{"compound": "trigonal TaNbSi₃C₅", "space_group": "P3m1, No. 156", "system": "at 3 GPa", "method": "DFT-HSE06", "calculated E_gap [eV]": 0.00}
{"compound": "Zr3N4", "space_group": "R-3m", "system": "-0.8% biaxial strain in the (0001) plane", "method": "mBJ", "calculated E_gap [eV]": 1.55, "expt.": "unstrained Zr3N4 (cubic Th3P4 type, I-43d): band gap 1.6 eV (direct; spectroscopy combined with theory, soft X-ray spectroscopy)"}